Relaxed structures from a DFT study of As on Si's site at the C core of the basal 90° Shockley partial in SiC (P63mc)

They can include metastable forms and reference structures, such as a clean host or a free molecule. Learned potentials proposed many of the starting structures, and made any amorphous part.

The defect in the dipole's cell (AsC448Si447, charge -1), relaxed in r2SCAN:
896
Lattice="19.5304 -20.1947 -1.4829 17.7455 20.1947 1.5496 0 0 12.3107" pbc="T T T"
C 7.022 -2.939 -0.119
Si 5.31 -2.266 -0.087
C 19.102 -17.971 -0.016
Si 20.896 -17.345 -0.016
C 15.69 -15.426 -0.001
C 20.983 -15.45 0.003
Si 17.461 -14.804 0.004
Si 22.773 -14.821 0.01
C 17.5 -12.909 0.02
C 22.815 -12.917 0.03
Si 15.736 -12.28 0.02
Si 21.041 -12.284 0.027
C 10.429 -10.419 0.023
C 15.738 -10.4 0.035
C 21.052 -10.389 0.042
Si 13.964 -9.785 0.034
Si 19.272 -9.76 0.042
C 8.65 -7.953 0.002
C 13.945 -7.907 0.049
Si 10.424 -7.364 0.034
C 31.815 -5.317 0.035
Si 6.941 -4.835 -0.048
Si 28.181 -4.563 0.042
C 33.74 -2.813 0.007
C 28.171 -2.594 0.016
Si 31.969 -2.146 -0.003
Si 26.387 -12.306 0.051
C 26.399 -10.39 0.054
Si 24.619 -9.741 0.051
C 19.251 -7.864 0.057
C 24.616 -7.827 0.062
C 29.973 -7.822 0.054
Si 15.699 -7.263 0.056
Si 21.023 -7.229 0.062
Si 26.401 -7.17 0.064
C 10.418 -5.516 0.056
C 15.649 -5.379 0.077
C 20.969 -5.339 0.078
C 26.385 -5.252 0.074
Si 12.144 -4.826 0.074
Si 17.396 -4.729 0.081
Si 22.739 -4.689 0.084
C 12.091 -2.939 0.117
C 17.281 -2.837 0.102
C 22.618 -2.799 0.106
Si 10.326 -2.413 0.13
Si 15.488 -2.222 0.112
Si 20.794 -2.186 0.102
Si 26.217 -2.063 0.111
C 15.256 -0.336 0.137
C 20.566 -0.303 0.116
Si 18.767 0.321 0.111
C 25.812 -0.222 0.235
Si 13.43 0.273 0.18
Si 24.036 0.365 0.155
C 9.882 -0.575 0.406
C 8.308 -0.535 1.083
Si 7.888 -2.386 1.425
C 29.641 -0.191 1.378
Si 4.688 0.307 1.435
Si 18.242 -17.334 1.525
C 23.651 -15.461 1.549
C 18.329 -15.442 1.54
Si 14.831 -14.781 1.54
Si 20.108 -14.811 1.545
Si 7.768 -7.347 1.531
C 7.78 -5.485 1.51
C 4.431 -2.884 1.462
C 31.003 -2.759 1.546
Si 2.704 -2.215 1.468
Si 34.669 -2.185 1.541
Si 29.21 -2.037 1.524
C 2.887 -0.316 1.454
C 34.882 -0.293 1.515
Si 36.678 0.332 1.523
Si 31.415 0.382 1.469
C 4.919 2.197 1.461
C 31.589 2.274 1.52
Si 6.752 2.811 1.486
Si 33.358 2.878 1.53
Si 28.164 3.011 1.537
C 6.806 4.707 1.516
Si 10.429 10.443 1.545
C 15.801 12.309 1.534
C 21.103 12.285 1.535
Si 17.585 12.931 1.531
Si 22.876 12.89 1.534
Si 12.242 12.978 1.533
C 17.645 14.823 1.513
C 22.914 14.772 1.512
Si 14.1 15.486 1.512
Si 19.435 15.451 1.507
C 19.554 17.349 1.481
Si 17.808 17.995 1.484
C 14.858 -12.897 1.556
C 20.152 -12.912 1.563
C 25.485 -12.931 1.586
Si 13.091 -12.278 1.557
Si 18.382 -12.284 1.562
Si 23.709 -12.286 1.575
C 13.089 -10.411 1.569
C 18.389 -10.395 1.577
C 23.724 -10.383 1.586
Si 11.314 -9.813 1.565
Si 16.614 -9.768 1.577
Si 21.942 -9.751 1.585
Si 27.292 -9.74 1.596
C 11.305 -7.95 1.573
C 16.591 -7.878 1.593
C 21.928 -7.849 1.598
C 27.297 -7.814 1.6
Si 13.057 -7.304 1.587
Si 18.354 -7.244 1.598
Si 23.708 -7.204 1.603
Si 29.08 -7.163 1.592
C 13.023 -5.429 1.61
C 18.297 -5.357 1.616
C 23.666 -5.309 1.618
C 29.094 -5.232 1.582
Si 9.545 -4.915 1.59
Si 14.756 -4.756 1.619
Si 20.056 -4.713 1.621
Si 30.926 -4.655 1.572
Si 25.447 -4.638 1.621
C 9.557 -3.08 1.645
C 14.655 -2.863 1.647
C 19.934 -2.821 1.639
C 25.348 -2.745 1.648
Si 18.129 -2.202 1.641
Si 23.486 -2.151 1.648
C 10.505 2.085 1.641
C 15.935 2.201 1.637
C 21.245 2.23 1.629
C 26.428 2.386 1.623
Si 12.303 2.768 1.638
Si 17.7 2.836 1.627
Si 22.987 2.873 1.628
C 12.234 4.672 1.599
C 17.613 4.726 1.603
C 22.919 4.76 1.601
C 28.178 4.865 1.551
Si 8.622 5.296 1.565
Si 14.02 5.331 1.597
Si 19.379 5.364 1.599
Si 24.665 5.425 1.591
Si 29.947 5.444 1.55
C 8.635 7.226 1.557
C 13.991 7.239 1.576
C 19.338 7.257 1.579
C 24.642 7.298 1.575
C 29.954 7.316 1.565
Si 12.204 7.867 1.569
Si 17.558 7.878 1.575
Si 22.87 7.891 1.575
Si 28.179 7.915 1.566
C 12.206 9.779 1.552
C 17.55 9.77 1.556
C 22.857 9.766 1.56
Si 15.776 10.407 1.552
Si 21.091 10.396 1.555
Si 26.398 10.376 1.564
Si 12.872 -2.265 1.664
C 12.571 -0.382 1.741
C 17.916 -0.317 1.652
C 23.201 -0.278 1.684
Si 16.107 0.307 1.666
Si 21.412 0.337 1.657
Si 26.631 0.529 1.811
Si 10.698 0.183 1.856
Si 7.473 0.228 2.742
C 5.604 -0.355 2.903
Si 28.816 0.539 2.887
Si 6.936 -4.85 3.038
C 7.011 -2.973 2.98
Si 5.329 -2.252 2.983
C 32.247 -0.263 3.018
Si 2.046 0.324 2.994
C 7.675 2.118 2.983
C 2.231 2.216 3.006
Si 4.041 2.838 3.004
Si 22.069 15.418 3.047
Si 16.778 15.465 3.049
C 16.897 17.362 3.028
C 19.101 -17.969 3.064
Si 20.895 -17.343 3.065
C 15.69 -15.426 3.077
C 20.981 -15.448 3.083
Si 17.461 -14.803 3.082
Si 22.771 -14.821 3.09
C 17.5 -12.909 3.098
C 22.813 -12.917 3.109
Si 15.736 -12.28 3.098
Si 21.04 -12.284 3.106
Si 26.388 -12.305 3.13
C 10.428 -10.419 3.101
C 15.737 -10.4 3.112
C 21.052 -10.389 3.12
C 26.4 -10.39 3.133
Si 13.964 -9.784 3.11
Si 19.272 -9.76 3.12
Si 24.619 -9.741 3.129
C 8.649 -7.95 3.077
C 13.944 -7.905 3.124
C 19.252 -7.864 3.134
C 24.617 -7.827 3.14
C 29.973 -7.822 3.132
Si 10.422 -7.359 3.108
Si 15.699 -7.262 3.133
Si 21.024 -7.229 3.14
Si 26.401 -7.169 3.142
C 10.414 -5.508 3.127
C 31.814 -5.317 3.113
Si 28.181 -4.563 3.119
C 33.739 -2.813 3.086
C 28.171 -2.594 3.093
Si 31.969 -2.146 3.075
Si 34.036 0.347 3.051
C 34.207 2.238 3.068
C 29.008 2.395 3.059
Si 9.541 2.696 3.137
Si 30.763 2.937 3.064
C 9.525 4.63 3.117
C 14.934 4.709 3.141
C 20.274 4.737 3.141
C 25.544 4.828 3.131
C 30.813 4.814 3.086
Si 11.319 5.298 3.13
Si 5.921 5.353 3.051
Si 16.709 5.352 3.137
Si 22.031 5.379 3.136
Si 27.3 5.459 3.097
C 11.309 7.222 3.109
C 16.67 7.251 3.117
C 21.995 7.267 3.117
C 27.294 7.323 3.103
Si 9.53 7.871 3.096
Si 14.884 7.872 3.112
Si 20.22 7.882 3.114
Si 25.52 7.908 3.111
C 9.537 9.792 3.085
C 14.882 9.772 3.094
C 20.208 9.767 3.096
C 25.511 9.771 3.103
Si 13.105 10.418 3.088
Si 18.439 10.402 3.092
Si 23.739 10.385 3.096
C 13.127 12.329 3.074
C 18.458 12.298 3.073
C 23.741 12.261 3.078
Si 14.92 12.945 3.07
Si 20.235 12.917 3.071
C 14.977 14.84 3.053
C 20.289 14.805 3.05
C 15.648 -5.379 3.153
C 20.969 -5.339 3.156
C 26.385 -5.252 3.152
Si 12.143 -4.823 3.151
Si 17.396 -4.729 3.158
Si 22.739 -4.689 3.161
C 12.087 -2.938 3.193
C 17.28 -2.837 3.178
C 22.619 -2.798 3.183
Si 10.325 -2.407 3.214
Si 15.486 -2.221 3.187
Si 20.795 -2.185 3.179
Si 26.217 -2.063 3.189
C 15.253 -0.336 3.211
C 20.567 -0.303 3.193
Si 18.768 0.322 3.188
Si 24.036 0.364 3.233
C 13.243 2.168 3.187
C 18.602 2.215 3.169
C 23.861 2.258 3.171
Si 15.018 2.816 3.172
Si 20.356 2.85 3.164
Si 25.57 2.96 3.16
C 25.812 -0.221 3.313
Si 13.425 0.275 3.255
C 9.899 -0.572 3.494
C 8.311 -0.556 4.147
C 4.438 -2.875 4.534
Si 7.894 -2.388 4.506
Si 2.713 -2.214 4.542
C 2.926 -0.317 4.512
C 29.64 -0.191 4.456
Si 4.751 0.297 4.471
Si 31.414 0.382 4.546
C 4.932 2.189 4.528
Si 6.771 2.778 4.532
C 17.993 19.891 4.55
Si 18.241 -17.333 4.603
C 23.656 -15.468 4.623
C 18.328 -15.441 4.618
Si 14.831 -14.781 4.618
Si 20.107 -14.81 4.623
C 14.858 -12.896 4.634
C 20.151 -12.912 4.641
Si 13.09 -12.278 4.634
Si 18.382 -12.284 4.64
C 13.088 -10.41 4.645
Si 11.314 -9.812 4.641
C 11.304 -7.949 4.648
Si 7.769 -7.351 4.611
C 7.782 -5.494 4.59
Si 30.925 -4.655 4.65
C 31.003 -2.759 4.624
Si 34.669 -2.185 4.62
Si 29.21 -2.037 4.602
C 34.881 -0.292 4.595
Si 36.676 0.333 4.605
C 31.588 2.274 4.597
Si 33.357 2.879 4.608
Si 28.164 3.011 4.615
C 6.816 4.685 4.581
C 28.178 4.865 4.628
Si 8.625 5.291 4.641
Si 29.946 5.444 4.628
C 8.635 7.223 4.634
C 29.954 7.316 4.642
Si 12.204 7.866 4.646
Si 28.179 7.915 4.643
C 12.206 9.779 4.629
C 17.55 9.77 4.634
C 22.857 9.766 4.637
Si 10.43 10.443 4.623
Si 15.776 10.407 4.629
Si 21.09 10.395 4.633
Si 26.398 10.378 4.64
C 15.801 12.308 4.612
C 21.101 12.283 4.613
Si 17.585 12.93 4.609
Si 22.874 12.886 4.613
Si 12.242 12.978 4.61
C 17.645 14.823 4.591
C 22.911 14.763 4.591
Si 19.434 15.45 4.586
Si 14.099 15.486 4.59
C 19.552 17.347 4.562
Si 17.807 17.995 4.564
C 25.488 -12.94 4.661
Si 23.711 -12.29 4.652
C 18.389 -10.395 4.655
C 23.726 -10.386 4.664
Si 16.614 -9.768 4.654
Si 21.942 -9.752 4.662
Si 27.292 -9.74 4.674
C 16.591 -7.878 4.669
C 21.929 -7.849 4.676
C 27.297 -7.814 4.678
Si 13.057 -7.304 4.663
Si 18.354 -7.244 4.675
Si 23.708 -7.205 4.681
Si 29.08 -7.163 4.67
C 13.024 -5.43 4.685
C 18.298 -5.357 4.693
C 23.666 -5.309 4.696
C 29.094 -5.231 4.66
Si 9.546 -4.919 4.668
Si 14.757 -4.757 4.695
Si 20.057 -4.713 4.698
Si 25.446 -4.638 4.699
C 9.562 -3.087 4.724
C 14.657 -2.863 4.723
C 19.935 -2.821 4.716
C 25.348 -2.745 4.726
Si 12.875 -2.265 4.741
Si 18.13 -2.202 4.716
Si 23.486 -2.151 4.725
C 17.918 -0.317 4.727
Si 16.11 0.307 4.74
Si 21.412 0.337 4.734
C 10.509 2.084 4.716
C 15.937 2.201 4.714
C 21.244 2.23 4.707
C 26.428 2.386 4.701
Si 12.304 2.767 4.714
Si 17.7 2.836 4.704
Si 22.987 2.873 4.705
C 12.236 4.672 4.676
C 17.613 4.726 4.68
C 22.919 4.76 4.679
Si 14.02 5.331 4.675
Si 19.379 5.364 4.676
Si 24.665 5.425 4.668
C 13.991 7.239 4.654
C 19.339 7.258 4.656
C 24.642 7.298 4.653
Si 17.559 7.878 4.653
Si 22.87 7.891 4.653
C 12.581 -0.381 4.819
C 23.2 -0.278 4.762
Si 10.708 0.181 4.939
Si 26.631 0.529 4.889
Si 7.492 0.214 5.803
C 5.621 -0.358 5.975
Si 28.816 0.539 5.965
C 19.103 -17.97 6.139
Si 20.898 -17.344 6.138
Si 6.939 -4.851 6.117
C 7.02 -2.978 6.061
Si 5.34 -2.255 6.06
C 32.246 -0.263 6.096
Si 2.074 0.321 6.061
Si 34.034 0.347 6.128
C 7.683 2.111 6.051
C 2.24 2.214 6.08
C 34.206 2.239 6.146
C 29.008 2.395 6.137
Si 4.052 2.828 6.076
Si 30.763 2.937 6.141
Si 5.928 5.338 6.122
Si 14.92 12.945 6.148
Si 20.236 12.917 6.148
C 14.977 14.84 6.131
C 20.291 14.806 6.128
Si 22.072 15.421 6.122
Si 16.778 15.464 6.127
C 16.896 17.361 6.107
C 15.69 -15.426 6.154
C 20.983 -15.45 6.158
Si 17.461 -14.803 6.159
Si 22.774 -14.824 6.164
C 17.5 -12.909 6.176
C 22.814 -12.919 6.185
Si 15.736 -12.28 6.176
Si 21.041 -12.285 6.183
Si 26.389 -12.308 6.205
C 10.429 -10.42 6.177
C 15.738 -10.4 6.189
C 21.053 -10.39 6.198
C 26.4 -10.392 6.209
Si 13.964 -9.786 6.187
Si 19.273 -9.76 6.197
Si 24.62 -9.742 6.206
C 8.65 -7.955 6.155
C 13.945 -7.907 6.199
C 19.252 -7.864 6.212
C 24.617 -7.827 6.217
C 29.973 -7.822 6.21
Si 10.423 -7.362 6.186
Si 15.699 -7.264 6.21
Si 21.024 -7.229 6.217
Si 26.401 -7.17 6.219
C 10.417 -5.512 6.204
C 15.65 -5.38 6.229
C 20.969 -5.339 6.233
C 26.385 -5.252 6.23
C 31.814 -5.317 6.191
Si 12.146 -4.827 6.228
Si 17.397 -4.73 6.235
Si 22.739 -4.689 6.239
Si 28.181 -4.563 6.197
C 33.738 -2.813 6.163
C 28.171 -2.594 6.171
Si 31.968 -2.146 6.153
C 18.601 2.214 6.247
C 23.861 2.258 6.249
Si 9.547 2.689 6.213
Si 15.02 2.816 6.249
Si 20.356 2.85 6.242
Si 25.57 2.96 6.238
C 9.528 4.626 6.195
C 14.935 4.709 6.219
C 20.274 4.737 6.219
C 25.544 4.828 6.209
C 30.813 4.814 6.163
Si 11.32 5.297 6.207
Si 16.709 5.352 6.215
Si 22.031 5.379 6.214
Si 27.3 5.459 6.175
C 11.31 7.221 6.187
C 16.67 7.251 6.194
C 21.995 7.267 6.195
C 27.294 7.323 6.181
Si 9.531 7.869 6.173
Si 14.885 7.872 6.19
Si 20.22 7.882 6.192
Si 25.52 7.908 6.188
C 9.537 9.792 6.163
C 14.882 9.772 6.171
C 20.208 9.767 6.174
C 25.512 9.771 6.18
Si 13.105 10.418 6.166
Si 18.439 10.402 6.17
Si 23.739 10.383 6.174
C 13.127 12.328 6.151
C 18.459 12.298 6.151
C 23.741 12.258 6.156
C 12.095 -2.943 6.269
C 17.284 -2.838 6.253
C 22.618 -2.799 6.261
Si 10.333 -2.412 6.289
Si 15.492 -2.222 6.261
Si 20.794 -2.186 6.257
Si 26.217 -2.063 6.267
C 15.264 -0.337 6.285
C 20.566 -0.304 6.271
Si 13.443 0.273 6.327
Si 18.767 0.321 6.265
Si 24.035 0.364 6.31
C 13.246 2.167 6.263
C 25.812 -0.222 6.39
C 9.916 -0.577 6.564
C 8.333 -0.553 7.201
C 29.639 -0.191 7.534
C 4.442 -2.875 7.611
Si 7.906 -2.383 7.587
Si 2.717 -2.215 7.619
C 2.939 -0.318 7.591
Si 4.771 0.29 7.551
Si 31.413 0.383 7.624
C 4.941 2.183 7.606
Si 6.779 2.771 7.606
C 19.557 17.349 7.637
Si 17.811 17.995 7.64
C 18.009 19.891 7.622
Si 18.242 -17.334 7.679
C 23.657 -15.469 7.699
C 18.329 -15.441 7.695
Si 14.831 -14.781 7.696
Si 20.108 -14.812 7.7
C 14.858 -12.897 7.712
C 20.151 -12.913 7.718
C 25.487 -12.938 7.736
Si 13.091 -12.278 7.712
Si 18.382 -12.284 7.718
Si 23.711 -12.29 7.728
C 13.089 -10.411 7.723
C 18.389 -10.395 7.732
C 23.725 -10.386 7.741
Si 11.314 -9.814 7.719
Si 16.614 -9.768 7.732
Si 21.942 -9.752 7.74
C 11.306 -7.952 7.724
C 16.59 -7.878 7.747
Si 7.77 -7.355 7.688
Si 13.059 -7.309 7.739
Si 29.08 -7.163 7.747
C 7.785 -5.5 7.668
C 29.094 -5.232 7.737
Si 9.549 -4.923 7.744
Si 30.925 -4.655 7.727
C 31.003 -2.759 7.702
Si 34.67 -2.185 7.696
Si 29.21 -2.037 7.679
C 34.884 -0.292 7.669
Si 36.681 0.333 7.676
C 31.588 2.274 7.675
Si 33.357 2.879 7.686
Si 28.164 3.011 7.692
C 6.82 4.68 7.658
C 28.178 4.865 7.706
Si 8.627 5.289 7.717
Si 24.665 5.425 7.746
Si 29.947 5.444 7.706
C 8.636 7.222 7.711
C 13.991 7.239 7.731
C 19.338 7.257 7.734
C 24.642 7.298 7.731
C 29.954 7.316 7.72
Si 12.204 7.865 7.724
Si 17.559 7.878 7.73
Si 22.87 7.891 7.731
Si 28.179 7.914 7.721
C 12.206 9.779 7.707
C 17.551 9.77 7.712
C 22.857 9.765 7.715
Si 10.43 10.443 7.701
Si 15.777 10.407 7.707
Si 21.09 10.395 7.71
Si 26.399 10.376 7.718
C 15.801 12.309 7.689
C 21.102 12.283 7.691
Si 17.585 12.931 7.687
Si 22.874 12.886 7.69
Si 12.242 12.978 7.688
C 17.646 14.823 7.668
C 22.912 14.764 7.668
Si 14.099 15.486 7.667
Si 19.436 15.451 7.663
Si 27.292 -9.74 7.751
C 21.929 -7.849 7.754
C 27.297 -7.814 7.755
Si 18.354 -7.244 7.753
Si 23.708 -7.205 7.758
C 13.03 -5.438 7.759
C 18.297 -5.357 7.771
C 23.665 -5.309 7.773
Si 14.761 -4.76 7.771
Si 20.056 -4.713 7.776
Si 25.446 -4.638 7.777
C 9.573 -3.093 7.802
C 14.67 -2.867 7.797
C 19.935 -2.822 7.794
C 25.347 -2.745 7.804
Si 12.892 -2.273 7.814
Si 18.129 -2.203 7.795
Si 23.485 -2.151 7.803
C 17.917 -0.318 7.807
C 23.2 -0.278 7.84
Si 16.109 0.306 7.82
Si 21.411 0.337 7.812
C 10.516 2.074 7.794
C 15.935 2.2 7.793
C 21.244 2.229 7.785
C 26.427 2.386 7.779
Si 12.305 2.766 7.791
Si 17.7 2.835 7.783
Si 22.987 2.873 7.783
C 12.237 4.67 7.754
C 17.613 4.725 7.758
C 22.919 4.76 7.756
Si 14.02 5.33 7.752
Si 19.379 5.363 7.754
C 12.611 -0.388 7.886
Si 10.76 0.162 7.995
Si 26.63 0.529 7.966
Si 7.519 0.22 8.875
Si 28.816 0.539 9.043
C 7.014 -2.995 9.13
Si 5.344 -2.26 9.141
C 5.643 -0.364 9.074
Si 2.065 0.321 9.131
C 7.69 2.111 9.141
C 19.103 -17.97 9.215
Si 20.898 -17.345 9.215
C 20.984 -15.45 9.235
C 15.69 -15.426 9.232
Si 17.461 -14.804 9.237
Si 22.774 -14.824 9.241
C 8.65 -7.954 9.234
Si 6.938 -4.86 9.19
C 33.739 -2.813 9.24
C 28.171 -2.594 9.249
Si 31.969 -2.146 9.23
C 32.248 -0.263 9.173
Si 34.036 0.347 9.204
C 2.24 2.214 9.155
C 34.207 2.239 9.223
C 29.008 2.396 9.215
Si 4.054 2.828 9.15
Si 30.763 2.937 9.219
C 30.813 4.814 9.241
Si 5.928 5.342 9.196
C 9.537 9.791 9.24
C 14.882 9.771 9.249
Si 13.105 10.418 9.244
Si 18.439 10.402 9.247
C 13.127 12.328 9.229
C 18.459 12.298 9.228
C 23.741 12.257 9.233
Si 14.92 12.945 9.225
Si 20.236 12.917 9.226
C 14.977 14.84 9.209
C 20.292 14.807 9.205
Si 22.074 15.421 9.199
Si 16.779 15.465 9.204
C 16.897 17.361 9.182
C 17.5 -12.909 9.253
C 22.815 -12.918 9.262
Si 15.736 -12.28 9.253
Si 21.041 -12.285 9.26
Si 26.388 -12.307 9.282
C 10.43 -10.42 9.256
C 15.738 -10.4 9.267
C 21.053 -10.39 9.275
C 26.4 -10.392 9.286
Si 13.964 -9.785 9.266
Si 19.272 -9.76 9.275
Si 24.62 -9.742 9.284
C 13.944 -7.907 9.28
C 19.251 -7.864 9.29
C 24.617 -7.827 9.295
C 29.973 -7.822 9.287
Si 10.425 -7.366 9.263
Si 15.699 -7.264 9.289
Si 21.023 -7.229 9.295
Si 26.401 -7.17 9.297
C 10.424 -5.518 9.28
C 15.649 -5.38 9.309
C 20.969 -5.339 9.311
C 26.385 -5.252 9.307
C 31.814 -5.317 9.268
Si 12.16 -4.841 9.304
Si 17.396 -4.73 9.314
Si 22.739 -4.689 9.317
Si 28.181 -4.563 9.275
C 12.133 -2.969 9.342
C 17.282 -2.838 9.334
C 22.618 -2.798 9.339
Si 15.49 -2.224 9.343
Si 20.794 -2.186 9.335
Si 26.217 -2.063 9.345
C 20.566 -0.304 9.349
Si 18.767 0.321 9.344
C 13.242 2.165 9.343
C 18.601 2.214 9.325
C 23.861 2.258 9.326
Si 9.549 2.689 9.287
Si 15.018 2.815 9.328
Si 20.356 2.849 9.32
Si 25.57 2.96 9.316
C 9.528 4.626 9.272
C 14.933 4.708 9.297
C 20.273 4.737 9.297
C 25.544 4.828 9.286
Si 11.32 5.296 9.284
Si 16.709 5.351 9.293
Si 22.031 5.379 9.292
Si 27.3 5.459 9.253
C 11.31 7.22 9.264
C 16.67 7.251 9.272
C 21.995 7.266 9.273
C 27.294 7.323 9.259
Si 9.531 7.869 9.25
Si 14.884 7.872 9.267
Si 20.22 7.881 9.27
Si 25.52 7.907 9.266
C 20.208 9.766 9.252
C 25.512 9.77 9.258
Si 23.739 10.383 9.252
Si 10.386 -2.45 9.355
C 15.26 -0.338 9.369
Si 13.437 0.271 9.41
Si 24.035 0.364 9.388
C 25.811 -0.222 9.468
C 10.024 -0.628 9.583
C 8.541 -0.711 10.012
Si 7.949 -2.396 10.618
C 29.64 -0.191 10.611
Si 4.73 0.294 10.62
C 7.787 -5.494 10.746
C 4.435 -2.877 10.686
Si 2.709 -2.215 10.693
C 2.913 -0.318 10.661
C 34.884 -0.292 10.746
Si 31.415 0.383 10.702
C 4.936 2.184 10.686
Si 6.77 2.788 10.681
C 6.815 4.691 10.733
C 17.646 14.823 10.745
C 22.91 14.759 10.745
Si 14.099 15.486 10.745
Si 19.435 15.451 10.739
C 19.555 17.348 10.712
Si 17.81 17.995 10.715
C 18.005 19.891 10.694
Si 18.243 -17.334 10.757
C 23.655 -15.466 10.777
C 18.329 -15.442 10.773
Si 14.831 -14.781 10.774
Si 20.109 -14.812 10.777
C 14.858 -12.897 10.789
C 20.152 -12.913 10.795
C 25.487 -12.936 10.815
Si 13.091 -12.278 10.79
Si 18.383 -12.284 10.795
Si 23.711 -12.289 10.806
C 13.089 -10.41 10.802
C 18.389 -10.395 10.81
C 23.725 -10.385 10.819
Si 11.314 -9.813 10.798
Si 16.614 -9.768 10.81
Si 21.942 -9.751 10.818
Si 27.291 -9.74 10.829
C 11.305 -7.951 10.805
C 16.59 -7.878 10.825
C 21.928 -7.849 10.831
C 27.297 -7.814 10.833
Si 7.77 -7.352 10.767
Si 13.058 -7.308 10.822
Si 18.353 -7.244 10.831
Si 23.708 -7.205 10.836
Si 29.08 -7.163 10.825
C 13.027 -5.437 10.846
C 18.297 -5.357 10.849
C 29.094 -5.232 10.815
Si 9.558 -4.933 10.822
Si 30.925 -4.655 10.805
C 31.003 -2.759 10.779
Si 34.67 -2.185 10.774
Si 29.21 -2.037 10.757
Si 36.68 0.332 10.753
C 31.589 2.274 10.753
Si 33.358 2.879 10.763
Si 28.164 3.011 10.77
C 12.233 4.668 10.832
C 17.613 4.725 10.836
C 22.919 4.76 10.834
C 28.178 4.865 10.784
Si 8.626 5.292 10.793
Si 14.019 5.329 10.83
Si 19.379 5.363 10.832
Si 24.665 5.425 10.824
Si 29.947 5.444 10.784
C 8.636 7.223 10.789
C 13.99 7.238 10.809
C 19.338 7.257 10.812
C 24.642 7.298 10.808
C 29.954 7.316 10.798
Si 12.204 7.866 10.801
Si 17.559 7.878 10.808
Si 22.87 7.891 10.808
Si 28.179 7.915 10.799
C 12.206 9.779 10.785
C 17.551 9.77 10.79
C 22.857 9.765 10.793
Si 10.43 10.443 10.778
Si 15.776 10.407 10.785
Si 21.09 10.394 10.788
Si 26.398 10.376 10.796
C 15.801 12.308 10.767
C 21.101 12.281 10.768
Si 17.585 12.931 10.764
Si 22.873 12.883 10.768
Si 12.242 12.978 10.766
C 23.665 -5.309 10.851
Si 14.759 -4.759 10.853
Si 20.056 -4.713 10.854
Si 25.446 -4.638 10.854
C 9.599 -3.112 10.872
C 14.664 -2.866 10.882
C 19.934 -2.821 10.872
C 25.348 -2.745 10.882
Si 12.883 -2.272 10.897
Si 18.129 -2.203 10.874
Si 23.486 -2.151 10.881
C 17.917 -0.318 10.886
C 23.2 -0.278 10.917
Si 16.107 0.306 10.9
Si 21.411 0.337 10.89
C 10.495 2.074 10.874
C 15.935 2.2 10.871
C 21.244 2.229 10.863
C 26.428 2.386 10.856
Si 12.299 2.762 10.87
Si 17.7 2.835 10.86
Si 22.987 2.873 10.861
C 12.589 -0.386 10.978
Si 26.631 0.529 11.043
Si 10.712 0.17 11.08
As 7.342 0.262 11.951
Si 28.816 0.539 12.12
C 5.451 -0.369 12.2
Si 2.059 0.321 12.215
C 2.237 2.213 12.234
Si 4.047 2.832 12.232
C 32.248 -0.263 12.25
Si 34.036 0.347 12.282
C 7.659 2.217 12.264
C 34.207 2.238 12.3
C 29.008 2.395 12.292
Si 30.764 2.937 12.297
C 30.813 4.814 12.319
Si 5.925 5.345 12.278
Si 27.3 5.459 12.33
C 11.31 7.222 12.342
C 16.67 7.251 12.35
C 27.294 7.323 12.336
Si 9.53 7.871 12.328
Si 14.884 7.872 12.345
Si 20.22 7.882 12.348
Si 25.52 7.907 12.344
C 9.537 9.792 12.318
C 14.882 9.771 12.327
C 20.208 9.767 12.33
C 25.512 9.771 12.337
Si 13.105 10.418 12.321
Si 18.439 10.402 12.325
Si 23.739 10.384 12.33
C 13.127 12.329 12.307
C 18.459 12.298 12.306
C 23.742 12.259 12.312
Si 14.92 12.945 12.303
Si 20.235 12.917 12.303
C 14.977 14.84 12.286
C 20.29 14.806 12.282
Si 22.07 15.42 12.274
Si 16.779 15.465 12.281
C 16.897 17.362 12.26
C 13.241 2.167 12.42
C 18.602 2.214 12.402
C 23.861 2.258 12.404
Si 9.546 2.704 12.379
Si 15.017 2.815 12.405
Si 20.356 2.85 12.398
Si 25.57 2.96 12.393
C 9.525 4.634 12.351
C 14.933 4.708 12.375
C 20.274 4.737 12.374
C 25.544 4.828 12.364
Si 11.32 5.3 12.362
Si 16.709 5.352 12.37
Si 22.031 5.379 12.37
C 21.995 7.267 12.35
C 18.001 19.891 13.774
